Ni(CH2CHCH2)Cp adsorbed on Ni/Si-terminated NiSi(111) precovered with 2.6 Si per nm², 1.16 nm² cell by r2SCAN+rVV10//rev-vdW-DF2 (remark: the same calculation in rev-vdW-DF2 missed its lab check on clean surfaces) => formation energy (against Ni(CH2CHCH2)Cp(g)) -1.88 eV, change in adsorption energy from the clean surface (positive if weaker) 0.27 eV
amorphous Al2O3 on amorphous In3GaZn2O8, mean line of the regular In atoms inside the amorphous In3GaZn2O8 in a stack by HSE06 ΔSCF (remark: one small model of the interface) => difference of the In 3d binding energy from that of gaseous InCl3 (the solid's counted from the valence band maximum of amorphous In3GaZn2O8, and the gas's from the vacuum level) -11.09 eV